Calculated properties

Q: What does r2SCAN+rVV10 give for the triclinic C₁₂H₈Hg₂I₄N₆ (111) surface (P1̄) (outermost layer I (out of C₂N₂I), subsurface I, Hg, 2 H, H, C₂N₂ (out of C₂N₂I) and CN)?
A: The tensile surface stress averaged over directions is 0.1 N/m.